Within rVV10, a two-dimensional structure of BiSF (space group Pnma, no. 62) (1 layer) is found to have a m$_h$* (harmonic average over directions) of 3.313 m_e.
Na$_3$Bi$_3$ZrS$_8$ (space group R$\bar{3}$m, no. 166) was studied in mBEEF (remark: doubtful), where its m$_h$* (harmonic average over directions) equals 0.542 m_e.
Ba2MgB2S6 (space group C2/m) was studied in GGA-PBEsol (remark: doubtful), where its m$_h$* (harmonic average over directions) equals 0.680 m_e.
Ta$_2$Pt$_2$AlIn (space group P$\bar{4}$m2, no. 115) was studied in r²SCAN, where its m$_h$* (harmonic average over directions) equals 0.224 m_e, its Voigt–Reuss–Hill shear modulus equals 81.20 GPa, its E$_{Hill}$ equals 212.1 GPa, its TaPtAl–TaPtIn mixing energy (F$\bar{4}$3m endmembers as reference) equals 4.000 meV per atom, its Poisson's ratio (Voigt–Reuss–Hill average) equals 0.306 and its longitudinal sound speed in the polycrystalline material equals 4.748 km s⁻¹.
Within GGA-PBEsol, MgZnGeO4 (space group Cm) (remark: doubtful) is found to have a m$_h$* (harmonic average over directions) of 2.517 m_e.
Within r²SCAN, Mg$_3$ZnMo$_4$O$_{16}$ (space group C2, no. 5) (remark: doubtful) is found to have a m$_h$* (harmonic average over directions) of 2.429 m_e.
ZrGe$_2$O$_6$ (space group P$\bar{3}$1m, no. 162) was studied in r2SCAN+rVV10, where its m$_h$* (harmonic average over directions) equals 1.901 m_e.
Within r²SCAN, Ba$_2$Y$_2$O$_5$ (space group C2/m, no. 12) is found to have a m$_h$* (harmonic average over directions) of 1.378 m_e, a Voigt–Reuss–Hill shear modulus of 44.47 GPa, an E$_{Hill}$ of 117.3 GPa, a Poisson's ratio (Voigt–Reuss–Hill average) of 0.319, a longitudinal sound speed in the polycrystalline material of 5.443 km s⁻¹ and a transverse wave speed c$_T$ in a polycrystalline solid of 2.804 km s⁻¹.
A two-dimensional structure of Mo$_3$S$_2$Se$_4$ (space group Cm, no. 8) (1 layer) was studied in r²SCAN, where its m$_h$* (harmonic average over directions) equals 0.604 m_e.
Within HSE, Cs$_2$HfBr$_5$I (space group I4mm, no. 107) is found to have a m$_h$* (harmonic average over directions) of 1.040 m_e.
Within r²SCAN, SiGeC$_3$ (space group Cm, no. 8) is found to have a m$_h$* (harmonic average over directions) of 0.377 m_e and a Si$_2$C$_3$–Ge$_2$C$_3$ mixing energy (Cm endmembers as reference) of -1.120 meV per atom.
Within PBEsol+D3, ZnHg$_2$Te$_3$ (space group Cmc2$_1$, no. 36) (remark: doubtful: the gap is so narrow that the bands may be inverted) is found to have a m$_h$* (harmonic average over directions) of 0.061 m_e.
A two-dimensional structure of Mo$_2$S$_2$SeTe (space group C2/m, no. 12) (2 layers) was studied in TASK, where its m$_h$* (harmonic average over directions) equals 2.376 m_e.
Within r²SCAN, Tl$_2$Cu$_2$SnSe$_4$ (space group Fmm2, no. 42) (remark: doubtful) is found to have a m$_h$* (harmonic average over directions) of 0.712 m_e.
Within rev-vdW-DF2, LiSnBr$_3$ (space group Cmc2$_1$, no. 36) is found to have a m$_h$* (harmonic average over directions) of 2.265 m_e.
Measurements on CaMoO4 (I41/a) find a shear modulus of 40 GPa (tetragonal, single crystal, 298 K, Hill average of single-crystal constants, adiabatic, ultrasonic pulse), a Young's modulus of 103 GPa, a C11 of 144 GPa (single crystal, 293 K), a C12 of 66.4 GPa (tetragonal, single crystal, 298 K) and a C13 of 44.6 GPa (single crystal). Within r²SCAN, powellite (calcium molybdenum oxide) is found to have a m$_h$* (harmonic average over directions) of 2.155 m_e, a Voigt–Reuss–Hill shear modulus of 41.18 GPa, an E$_{Hill}$ of 106.4 GPa, a C11 of 151.8 GPa, a C12 of 66.60 GPa and a C13 of 50.29 GPa.
Within GGA-PBEsol, BaTaNO$_2$ (space group Imma, no. 74) is found to have a m$_h$* (harmonic average over directions) of 0.249 m_e and a median energy of optical transitions of 4.165 eV.
A sheet of InGa2Te2Se (space group Cm) (1 layer) was studied in r2SCAN+D3(BJ), where its m$_h$* (harmonic average over directions) equals 0.481 m_e.
barium indium oxide (Ba$_2$In$_2$O$_5$) (space group C2/m, no. 12) was studied in HSE, where its m$_h$* (harmonic average over directions) equals 1.351 m_e.
Within GGA-PBEsol, Bi$_4$YIn$_3$O$_{12}$ (space group P1, no. 1) (remark: doubtful) is found to have a m$_h$* (harmonic average over directions) of 2.513 m_e.
A two-dimensional structure of WMoS$_2$Se$_2$ (space group Pmc2$_1$, no. 26) (1 layer) was studied in r2SCAN+rVV10, where its m$_h$* (harmonic average over directions) equals 0.493 m_e.
Within GGA-PBEsol, Cu$_2$LaSbO$_2$SSe (space group Imm2, no. 44) is found to have a m$_h$* (harmonic average over directions) of 1.003 m_e and a Cu$_2$Sb$_2$O$_2$SSe–Cu$_2$La$_2$O$_2$SSe mixing energy (P4mm endmembers as reference) of -33.00 meV per atom.
CsRbAuCl (space group R3m, no. 160) was studied in GGA-PBEsol, where its m$_h$* (harmonic average over directions) equals 2.941 m_e, its Voigt–Reuss–Hill shear modulus equals 5.89 GPa, its E$_{Hill}$ equals 15.32 GPa, its C11 equals 19.64 GPa and its C12 equals 7.09 GPa.
Within r2SCAN-L, AgCd$_2$AlS$_4$ (space group I$\bar{4}$2m, no. 121) is found to have a m$_h$* (harmonic average over directions) of 1.368 m_e.
Within r2SCAN+D3(BJ), a two-dimensional structure of Te$_2$Se (space group R3m, no. 160) (2 layers) is found to have a m$_h$* (harmonic average over directions) of 0.736 m_e.
A two-dimensional structure of WMo$_2$Se$_4$Te$_2$ (space group Cm, no. 8) (1 layer) was studied in r2SCAN+D3(BJ), where its m$_h$* (harmonic average over directions) equals 0.599 m_e.
Within mBEEF, Ca$_3$PBr$_2$Cl (space group P4/mmm, no. 123) is found to have a m$_h$* (harmonic average over directions) of 0.554 m_e and a Ca$_3$PBr$_3$–Ca$_3$PCl$_3$ mixing energy (Pm$\bar{3}$m endmembers as reference) of 6.223 meV per atom.
Within rev-vdW-DF2, W$_2$MoSe$_2$S$_2$Te$_2$ (space group Cm, no. 8) is found to have a m$_h$* (harmonic average over directions) of 0.948 m_e and a W$_2$MoS$_4$Te$_2$–W$_2$MoSe$_4$Te$_2$ mixing energy (Cm endmembers as reference) of 9.014 meV per atom.
Al5InGa2Te4Se4 (space group Pm) was studied in r2SCAN+D3(BJ), where its m$_h$* (harmonic average over directions) equals 0.356 m_e and its In$_3$GaTe$_2$Se$_2$–Al$_3$GaTe$_2$Se$_2$ mixing energy (R3m endmembers as reference) equals -1.611 meV per atom.
MgHg$_2$ZnS$_4$ (space group R3m, no. 160) was studied in GGA-PBEsol, where its m$_h$* (harmonic average over directions) equals 0.210 m_e, its Voigt–Reuss–Hill shear modulus equals 18.47 GPa, its E$_{Hill}$ equals 50.44 GPa, its C11 equals 91.00 GPa and its C12 equals 48.51 GPa.
InGa3TeSe2S (space group Pm) was studied in r2SCAN+D3(BJ), where its m$_h$* (harmonic average over directions) equals 0.307 m_e and its Ga$_4$TeSe$_2$S–In$_4$TeSe$_2$S mixing energy (P2/m endmembers as reference) equals 20.93 meV per atom.
Within r2SCAN+D3(BJ), a two-dimensional structure of Mo$_2$S$_3$Te (space group C2/m, no. 12) (1 layer) is found to have a m$_h$* (harmonic average over directions) of 3.486 m_e.